Calculated properties

Al<sub>12</sub>FeV (Amm2, no. 38) by r2SCAN => bulk modulus 105 GPa